Computed values

RPBE on r²SCAN geometries predicts that an extra Bi atom in amorphous Cu50Ta50 (relaxed from the largest voids, mean over sites) (remark: not checked against measurements; a learned potential made the glass; other atoms move most in some hops) has a dissolution energy at the saddle point of the lowest-barrier hop, relative to bulk Bi of 2.65 eV.